nitrided SiO2 on Si(110), model's only Si atom bonded to three O and one H in the amorphous SiO2 in a stack; PBEsol on HSE06 geometries (remark: atoms' shifts narrowly missed their lab check; one small model of the interface; the frozen core made Si's shifts 12% too large in test molecules; includes this model's interface dipole); initial-state Si 2p binding-energy shift (relative to the mean line inside the Si) 0.69 eV
SiO2 on relaxed Si0.75Ge0.25(001), model's only Si atom bonded to two O, one Ge and one Si in the Si0.75Ge0.25 in a stack; PBEsol on HSE06 geometries (remark: atoms' shifts narrowly missed their lab check; one small model of the interface; the alloy is an ordered stand-in; the frozen core made Si's shifts 12% too large in test molecules); initial-state Si 2p binding-energy shift (relative to the mean line inside the Si0.75Ge0.25) 1.19 eV
SiO2 on relaxed Si0.5Ge0.5(001), model's only Si atom bonded to three Si and one O in the Si0.5Ge0.5 in a stack; PBEsol on HSE06 geometries (remark: atoms' shifts narrowly missed their lab check; one small model of the interface; the alloy is an ordered stand-in; the frozen core made Si's shifts 12% too large in test molecules); initial-state Si 2p binding-energy shift (relative to the mean line inside the Si0.5Ge0.5) 0.29 eV
HfO2/nitrided SiO2/Si(001), model's only Si atom bonded to three N and one O in the amorphous SiO2 on the channel's lower face in a stack; PBEsol on HSE06 geometries (remark: atoms' shifts narrowly missed their lab check; one small model of the interface; the frozen core made Si's shifts 12% too large in test molecules; includes this model's interface dipole); initial-state Si 2p binding-energy shift (relative to the mean line inside the Si) 0.33 eV
Ru(0001)/a-SiO2/Ru(0001) stack with 1.1 extra O atoms per nm², model's only Si atom bonded to three O and one Ru in the amorphous SiO2 in a stack; PBEsol on r2SCAN geometries (remark: atoms' shifts narrowly missed their lab check; one small model of the interface; the shift's zero is unsure by a few tenths of an eV; the frozen core made Si's shifts 12% too large in test molecules); initial-state Si 2p binding-energy shift (relative to the mean line 3 to 5.5 Å from the metal in the amorphous SiO2) -0.03 eV
SiO2/4H-SiC (polar faces, model 3), model's only Si atom bonded to three C and one H in the 4H-SiC in a stack; PBEsol on HSE06 geometries (remark: atoms' shifts narrowly missed their lab check; one small model of the interface; the frozen core made Si's shifts 12% too large in test molecules); initial-state Si 2p binding-energy shift (relative to the mean line inside the 4H-SiC) -0.31 eV